We ran r2SCAN+U on K4Ac3PuO8 in R-3m, no. 166 and found that its volume is 19.5 Å³ per atom.